Compound; Space group; System; Method; Vacuum work function [eV]; experimental value
(1 1 0)-oriented cubic AuTlY surface; F-43m; -; DFT (r2SCAN); 3.8; -
NbRh; P4/mmm; (101) surface; r2SCAN+rVV10; 4.7; -
(0 0 1)-oriented tetragonal CsP2ReRu surface; I-4m2; -; DFT-PBE; 1.0; -
(1 1 0)-oriented orthorhombic BiPd surface; Cmcm; -; DFT (r2SCAN); 4.2; -
(1 2 1)-oriented orthorhombic Au2Yb surface; Imma; -; r2SCAN+rVV10; 3.7; -
(0 0 1)-oriented tetragonal LaTa5W3Zr surface; P4/nmm; -; DFT (r2SCAN); 2.9; -
(0 1 0)-oriented orthorhombic BaGeNi4 surface; Cmmm; nonmagnetic calculation; DFT (r2SCAN); 2.5; -
(1 0 0)-oriented face-centered cubic Pb surface; -; -; DFT-PBE; 3.8; work function 4.01 eV ((100) face)
(0 0 1)-oriented tetragonal Al10Cs3Ge2Sr2 surface; I4/mmm; another termination; r2SCAN+rVV10; 1.9; -
(10-10)-oriented C14 Laves phase Tc2Y surface; -; -; DFT-PBE; 3.1; -
(1 0 1)-oriented tetragonal GaZr2 surface; I4/mcm; -; DFT (r2SCAN); 3.6; -
(1 0 0)-oriented cubic AcGaSi surface; P2_13; -; DFT (r2SCAN); 3.3; -
CaNiSiH; Pnma; (101) surface, no spin; r2SCAN+rVV10; 3.2; -
α-Ta2C; P-3m1; (01-11) surface; r2SCAN+rVV10; 4.5; -
(11-20)-oriented trigonal Al6As8BeZn surface; P3m1; -; DFT (r2SCAN); 5.5; -
(0 1 0)-oriented monoclinic Nb2Sn5 surface; C2/m; -; r2SCAN+rVV10; 4.4; -
(2 1 1)-oriented cubic Ni2ScY surface; Fm-3m; nonmagnetic calculation; DFT-PBE; 3.2; -
(10-12)-oriented hexagonal CGaZr2 surface; P6_3/mmc; -; r2SCAN+rVV10; 3.3; -
(1 1 0)-oriented orthorhombic H4LaNi surface; Cmcm; nonmagnetic calculation; DFT (r2SCAN); 3.7; -
(2 1 1)-oriented cubic CuLa surface; Pm-3m; -; DFT-PBE; 2.8; -
(1 1 0)-oriented CsCl-type MgPd surface; Pm-3m; -; DFT-PBE; 4.1; -
(0 0 1)-oriented tetragonal As6Cs3Rh4Zn2 surface; I4/mmm; -; r2SCAN+rVV10; 1.6; -
(0 1 0)-oriented orthorhombic CaSi3Th surface; Cmcm; -; r2SCAN+rVV10; 2.1; -